Simulation summary

A Zn dopant on a Ga site in In2AlGaSb4 (I-42m) (1 in every 4 substituted) was studied in DFT-PBEsol, where its lattice constant a equals 6.300 Å, its lattice constant c equals 12.71 Å, its mean distance from the doped site to its 4 nearest neighbours equals 2.623 Å and its change in volume per atom equals -0.421 %.
Within DFT-r2SCAN, In3AlPSb3 (Amm2) is found to have a lattice constant a of 4.448 Å, a lattice constant b of 8.911 Å, a lattice constant c of 12.61 Å, a density of 5.102 g/cm³, a mean distance to the nearest neighbour of 2.625 Å and a mean distance from Al to its 4 nearest neighbours of 2.659 Å.
silicon carbide (Imm2) (ε_biaxial = +2.25%, strain plane (110)) was studied in DFT-PBE, where its lattice constant a equals 3.085 Å, its lattice constant b equals 3.166 Å and its lattice constant c equals 4.478 Å.
Within DFT-r2SCAN, Hf2N2O (I4/mmm) is found to have a lattice constant a of 3.981 Å and a lattice constant c of 10.82 Å.
Within DFT-PBE, SnGe7 (Pmm2) is found to have a lattice constant a of 4.153 Å, a lattice constant b of 8.322 Å and a lattice constant c of 5.876 Å.
TiMoSi2 (Pmn2_1) was studied in DFT-PBEsol, where its lattice constant a equals 3.935 Å, its lattice constant b equals 5.995 Å, its lattice constant c equals 4.822 Å, its density equals 5.840 g/cm³, its mean distance to the nearest neighbour equals 2.502 Å and its shortest distance between two atoms equals 2.491 Å.
Within DFT-PBE, a Pb dopant on an Al site in ZrTaAlC (P-3m1) (25% Pb doping) is found to have a lattice constant a of 3.236 Å, a lattice constant c of 14.36 Å, a mean distance from the doped site to its 12 nearest neighbours of 3.181 Å and a change in volume per atom of 2.546 %.
Within DFT-PBE, Sn substituting for Ga (site 2 of 2) in InGa2Al2As5 (Imm2) (1 in 6) is found to have a lattice constant a of 4.170 Å, a lattice constant b of 4.142 Å, a lattice constant c of 29.40 Å, a mean distance from the doped site to its 4 nearest neighbours of 2.695 Å and a change in volume per atom of 2.589 %.
In the lab, Mg2Sn (Fm-3m) shows a = 6.765 Å (antifluorite, 298 K) and a density of 3.57 g/cm³ (antifluorite). antifluorite magnesium stannide was studied in DFT-PBE, where its lattice constant a equals 6.810 Å, its density equals 3.518 g/cm³, its mean distance to the nearest neighbour equals 2.949 Å and its shortest distance between two atoms equals 2.949 Å.
GeSi5N8 (Pm) was studied in DFT-PBE, where its lattice constant a equals 7.742 Å, its lattice constant b equals 2.965 Å and its lattice constant c equals 7.770 Å.
Experiment gives CuGaO2 (R-3m) a = 2.98, c = 17.1 Å (delafossite). Within DFT-r2SCAN, 3R-copper gallium oxide is found to have a lattice constant a of 2.966 Å and a lattice constant c of 17.15 Å.
A Zn dopant on a B site in zinc-blende boron antimonide (1 in every 27 substituted) was studied in DFT-PBEsol, where its lattice constant a equals 5.262 Å, its mean distance from the doped site to its 4 nearest neighbours equals 2.442 Å and its change in volume per atom equals 1.665 %.
A Ba dopant on a K site in potassium bromide (R-3m) (12.5% Ba doping, -2.4% biaxial strain in the (111) plane) was studied in DFT-PBE, where its lattice constant a equals 4.611 Å, its lattice constant c equals 12.36 Å, its mean distance from the doped site to its 6 nearest neighbours equals 3.285 Å and its change in volume per atom equals 4.163 %.
A Cl dopant on a S site in tungsten disulfide (P6_3/mmc) (1 in every 16 substituted) was studied in PBE+D3(BJ), where its lattice constant a equals 3.148 Å, its lattice constant c equals 12.15 Å, its mean distance from the doped site to its 3 nearest neighbours equals 2.516 Å and its change in volume per atom equals -0.170 %.
A Bi dopant on a Hf site in pyrochlore yttrium hafnate (Fd-3m) (1 in every 8 substituted) was studied in DFT-PBE, where its lattice constant a equals 10.58 Å, its mean distance from the doped site to its 6 nearest neighbours equals 2.253 Å and its change in volume per atom equals 2.289 %.
Within DFT-PBE, an O dopant on a N site (site 2 of 4) in Hf6NbN7 (R-3m) (14.3% O doping) is found to have a lattice constant a of 3.201 Å, a lattice constant c of 54.83 Å, a mean distance from the doped site to its 6 nearest neighbours of 2.333 Å and a change in volume per atom of 0.383 %.
A Sn dopant on a Si site in Ta2SiGe (Pmm2) (1 in every 8 substituted) was studied in DFT-r2SCAN, where its lattice constant a equals 3.301 Å, its lattice constant b equals 4.001 Å, its lattice constant c equals 5.009 Å, its mean distance from the doped site to its 12 nearest neighbours equals 2.962 Å and its change in volume per atom equals 1.383 %.
Within DFT-PBEsol, a F dopant on an O site (site 5 of 6) in Zn3InGaO6 (R3m) (16.7% F doping) is found to have a lattice constant a of 3.336 Å, a lattice constant c of 42.36 Å, a mean distance from the doped site to its 4 nearest neighbours of 2.357 Å and a change in volume per atom of 5.396 %.
A nanosheet of Li4OI2 was studied in DFT-PBEsol, where its lattice constant a equals 4.014 Å and its height between the outermost atoms equals 4.737 Å.
Within DFT-PBE, S substituting for As in B2NAs (P-4m2) (10% S) is found to have a lattice constant a of 2.999 Å, a lattice constant c of 4.262 Å, a mean distance from the doped site to its 4 nearest neighbours of 1.939 Å and a change in volume per atom of -0.968 %.
A Co dopant on a Cu site in MoSi2-type Hf2Cu ((001)-oriented, in-plane biaxial strain of -0.8%, 1 of 9 sites doped) was studied in DFT-PBEsol, where its lattice constant a equals 3.109 Å, its lattice constant c equals 11.04 Å, its mean distance from the doped site to its 12 nearest neighbours equals 2.889 Å and its change in volume per atom equals -0.696 %.
Within DFT-PBEsol, Ca5Si3 (Fmmm) is found to have a lattice constant a of 10.68 Å, a lattice constant b of 10.69 Å and a lattice constant c of 14.58 Å.
In experiments on CdO (Fm-3m), a = 4.695 Å (298 K) and the density is 8.15 g/cm³ (293 K, crystalline). Within DFT-r2SCAN, CdO (Fm-3m) is found to have a lattice constant a of 4.724 Å, a density of 8.091 g/cm³, a mean distance to the nearest neighbour of 2.362 Å and a shortest distance between two atoms of 2.362 Å.
Within DFT-PBEsol, Pb3Ti2SnO9 (P4mm) is found to have a lattice constant a of 3.943 Å and a lattice constant c of 12.43 Å.
A vanadium dopant on a Ti site (site 1 of 4) in Ti6CN5 (P2/m) (8.33% V doping) was studied in DFT-r2SCAN, where its lattice constant a equals 5.205 Å, its lattice constant b equals 2.997 Å, its lattice constant c equals 7.345 Å, its mean distance from the doped site to its 6 nearest neighbours equals 2.119 Å and its change in volume per atom equals -0.812 %.
Within DFT-PBE, a nanosheet of GeBi2Te4 is found to have a lattice constant a of 4.364 Å and a height between the outermost atoms of 11.05 Å.
A nanosheet of Sb2Se2Te was studied in DFT (LDA), where its lattice constant a equals 4.053 Å and its height between the outermost atoms equals 6.901 Å.
Within DFT-r2SCAN, Lu4S5O (C2) is found to have a lattice constant a of 11.42 Å, a lattice constant b of 6.461 Å, a lattice constant c of 6.793 Å, a density of 6.721 g/cm³, a mean distance to the nearest neighbour of 2.456 Å and a β of the conventional cell of 120.3 °.
Pb substituting for In in ScInAl2N4 (I-4) (under -1% of biaxial strain in the (001) plane, 1 in 4) was studied in DFT-PBEsol, where its lattice constant a equals 4.640 Å, its lattice constant c equals 9.302 Å, its mean distance from the doped site to its 4 nearest neighbours equals 2.284 Å and its change in volume per atom equals 1.137 %.
A La dopant on a Sr site in SrZnNF (P4/nmm) (25% La doping) was studied in DFT-PBEsol, where its lattice constant a equals 3.653 Å, its lattice constant c equals 8.439 Å, its mean distance from the doped site to its 4 nearest neighbours equals 2.423 Å and its change in volume per atom equals 0.447 %.
Ga3AsSb2 (P3m1) was studied in DFT-PBEsol, where its lattice constant a equals 4.223 Å, its lattice constant c equals 10.34 Å, its density equals 5.489 g/cm³, its mean distance to the nearest neighbour equals 2.547 Å and its shortest distance between two atoms equals 2.454 Å.
Ge3Si3N8 (P31c) was studied in DFT-r2SCAN, where its lattice constant a equals 7.957 Å and its lattice constant c equals 5.785 Å.